DFT results

Formula & Case & Theory & Remark & Binding energy of H relative to an interstitial H 4.9 Å into the GaN, E$_F$ at the VBM of GaN (positive = bound) [eV] & Binding energy (positive if bound) relative to interstitial H 4.9 Å into the GaN, Fermi level at mid-gap of GaN [eV] & Dissociation energy to interstitial H 4.9 Å inside the GaN, Fermi level at the bottom of the GaN conduction band [eV] \\
\hline
Mg on Ga's site with added H near the interface of Si3N4 on the polar faces of GaN & d = 5.9 Å into GaN, interface 1: Ga-polar GaN(0001)/Si$_3$N$_4$ & HSE06 & one site in one model; not checked against measurements & 0.23 & 0.23 & 0.23 \\